Compound; System; Functional; Remark; kB T² d ln k_des/dT for the gaseous product at 250 °C [eV]; log10[k_des(product) (s⁻¹)] at 250 °C
a-SiO2 with an OH site density of 4.1 sites/nm²; "reaction [C2H2N3]* + Ru(EtCp)2 → EtCp* + [C2H2N3]Ru(EtCp) (Ru(EtCp)2 = bis(ethylcyclopentadienyl)ruthenium) at a full inhibitor layer of 1,2,4-triazole (bound by triazole + OH* → C2H2N3* + H2O; 3.4 per nm²), 1.45 nm² cell, gas at 10 Pa"; transition-state theory on rev-vdW-DF2//r2SCAN+rVV10; "not checked against measurements; one patch of a glass that a learned potential made; the by-product is still bonded; the slab has a lower form; with estimated vibrations"; 0.95; 10.0